Calculated properties

- SnPt3SSe7 (Pm), neutral Pt vacancy (next to 1 S and 5 Se), 24-atom cell: r²SCAN density of states within about 0.4 eV of the Fermi level 0.328 states/eV per atom
- NiPtSi (P-62m, #189): PBEsol density of states within about 0.4 eV of the Fermi level 0.269 states/eV per atom
- InLiO (P4/mmm), Mg substituting for Li, under -1.5% of biaxial strain in the (001) plane (on the ordered crystal's own axes), 25% Mg: PBEsol density of states within about 0.4 eV of the Fermi level 0.146 states/eV per atom
- HfPtSi$_{2}$ (Pmn2$_{1}$, #31), As$_{Si}$ (next to 3 Hf, 4 Pt and 3 Si), 1/16 substitution: PBEsol density of states within about 0.4 eV of the Fermi level 0.355 states/eV per atom
- NiMoP$_{2}$ (P6$_{3}$/mmc, #194), Mo$_{P}$ (q = 0), calculated in a cell of 32 atoms: PBE density of states within about 0.4 eV of the Fermi level 0.371 states/eV per atom
- Hf$_{2}$CN (R-3m, #166), O$_{N}$, 1/7 substitution: PBE density of states within about 0.4 eV of the Fermi level 0.233 states/eV per atom
- ZrAlB$_{4}$ (Pmmm, #47): PBEsol density of states within about 0.4 eV of the Fermi level 0.170 states/eV per atom
- PtCo3 (Cmmm): PBEsol density of states within about 0.4 eV of the Fermi level 1.149 states/eV per atom, spin polarisation near the Fermi level -60.12 %, largest spin moment on one atom 1.833 μB